Computed values

formula  symmetry  method  net magnetic moment μ [Bohr magnetons per atom]
Mg4Pd5Sb4  P-4m2, tetragonal  r2SCAN+rVV10  0.0
K2(NO2)(NO3)  P21/m, monoclinic  r²SCAN  0.0
GeSi2N4  I-42d, tetragonal  r²SCAN  0.0
KPb4V3O12  P-3, trigonal  HSE  0.0
PaPt3  Pm-3m, cubic  r²SCAN  0.2
Mn2InN  Cmcm, orthorhombic  r²SCAN  0.0
NaZr3Nb6N6S6  P-31m, trigonal  GGA-PBEsol  0.0
TlI3  Cmcm, orthorhombic  r2SCAN+rVV10  0.0